First-principles data

We ran PET-MAD-S 1.6+D3(BJ) (machine-learned potential) on AsCl₂PTe₂ (Pm, No. 6) and found that its frequency of the highest optical mode at Γ in the computed cell is 321.1 cm^-1 and its energy of mixing ΔE_mix (reference states: TeAsCl and TePCl, both in space group P3m1) is -16.64 meV atom⁻¹.
We ran PBEsol on C₂CdN₄Sr (P2/m, No. 10) and found that its frequency of the highest optical mode at Γ in the computed cell is 2065 cm^-1 and its energy of mixing ΔE_mix (reference states: CdCN₂ and SrCN₂, both in space group R3̄m) is 19.67 meV atom⁻¹.
We ran r2SCAN on Cd₂Hg₂SSeTe₂ (Cmm2, No. 35) and found that its frequency of the highest optical mode at Γ in the computed cell is 245.8 cm^-1 and its energy of mixing ΔE_mix (reference states: Cd₄SSeTe₂ and Hg₄SSeTe₂, both in space group P4̄2m) is 4.417 meV atom⁻¹.
We ran PET-MAD-S 1.6 (machine-learned potential) on Mg3ZnCd (Cm) and found that its frequency of the highest optical mode at Γ in the computed cell is 295.8 cm^-1.
We ran HSE06 on BrCl₅RbScZn (P1, No. 1) and found that its frequency of the highest optical mode at Γ in the computed cell is 317.2 cm^-1 and its energy of mixing ΔE_mix (reference states: RbScZnBr₆ and RbScZnCl₆, both in space group P312) is 0.060 meV atom⁻¹.
When MgS (F-43m) is calculated with MACE-MPA-0 (machine-learned potential), the frequency of the highest optical mode at Γ in the computed cell is 304.8 cm^-1.
When germanium monoselenide (P2₁/m, No. 11) (fixed SnSe cell) is calculated with LDA, the frequency of the highest optical mode at Γ in the computed cell is 198.0 cm^-1.
When Bi₂CaIn (C2/m, No. 12) is calculated with PET-MAD-S 1.6 (machine-learned potential), the frequency of the highest optical mode at Γ in the computed cell is 153.4 cm^-1.
When Al2GaSbAs2 (P1) is calculated with HSE06, the frequency of the highest optical mode at Γ in the computed cell is 356.8 cm^-1 and the energy of mixing ΔE_mix (reference states: Al₂GaSb₃ and Al₂GaAs₃, both in space group R3) is 19.10 meV atom⁻¹.
When B₂Bi₂CaS₈Sr (Cm, No. 8) is calculated with r2SCAN, the frequency of the highest optical mode at Γ in the computed cell is 884.1 cm^-1.
When Al₂Au₃GaSe₆ (C2/m, No. 12) is calculated with PET-OMat-S (machine-learned potential), the frequency of the highest optical mode at Γ in the computed cell is 325.1 cm^-1.
We ran SevenNet-l3i5 (machine-learned potential) on BPt₂ (P4/mmm, No. 123) and found that its frequency of the highest optical mode at Γ in the computed cell is 241.4 cm^-1.